DFT results

ScPt2In7 (I4/mmm) was studied in DFT-r2SCAN, where its wavelength (dip in reflectance) equals 650 nm and its reflectance (dip in reflectance) equals 59 %. Within DFT-r2SCAN, CaNi4Ga4 (P42/nmc) is found to have a wavelength (dip in reflectance) of 430 nm and a reflectance (dip in reflectance) of 39 %. AgGa2Te4 (P-42m) was studied in r2SCAN+rVV10, where its wavelength (dip in reflectance) equals 740 nm and its reflectance (dip in reflectance) equals 20 %. Within DFT-r2SCAN, ZrPd6Zn5 (Cmmm) is found to have a wavelength (dip in reflectance) of 500 nm and a reflectance (dip in reflectance) of 52 %. Hf3Ga (Pm-3m) was studied in DFT-r2SCAN, where its wavelength (dip in reflectance) equals 670 nm and its reflectance (dip in reflectance) equals 58 %. Y2InGe2 (Cmmm) was studied in DFT-r2SCAN, where its wavelength (dip in reflectance) equals 420 nm and its reflectance (dip in reflectance) equals 49 %. Within DFT-r2SCAN, Ni3AuC (Pm-3m) is found to have a wavelength (dip in reflectance) of 740 nm and a reflectance (dip in reflectance) of 53 %. Within r2SCAN+rVV10, RbEuS2 (R-3m) is found to have a wavelength (dip in reflectance) of 570 nm and a reflectance (dip in reflectance) of 11 %. Ag2Zn (I4/mmm) was studied in DFT-r2SCAN, where its wavelength (dip in reflectance) equals 420 nm and its reflectance (dip in reflectance) equals 42 %. Within r2SCAN+rVV10, SrCuBiAs (P4/nmm) is found to have a wavelength (dip in reflectance) of 470 nm and a reflectance (dip in reflectance) of 21 %. HfMnNi6 (P4/mmm) was studied in DFT-r2SCAN, where its wavelength (dip in reflectance) equals 700 nm and its reflectance (dip in reflectance) equals 57 %. Within DFT-r2SCAN, La2AuZn (Pmma) is found to have a wavelength (dip in reflectance) of 700 nm and a reflectance (dip in reflectance) of 57 %. Within DFT-r2SCAN, FeAgZn4 (P4/mmm) is found to have a wavelength (dip in reflectance) of 500 nm and a reflectance (dip in reflectance) of 57 %. BiInSbO6 (P42nm) was studied in DFT-r2SCAN, where its wavelength (dip in reflectance) equals 500 nm and its reflectance (dip in reflectance) equals 13 %. Within DFT-r2SCAN, LaIr6Si4 (P-6m2) is found to have a wavelength (dip in reflectance) of 740 nm and a reflectance (dip in reflectance) of 45 %. Within DFT-r2SCAN, HoHg (Pm-3m) is found to have a wavelength (dip in reflectance) of 620 nm and a reflectance (dip in reflectance) of 48 %.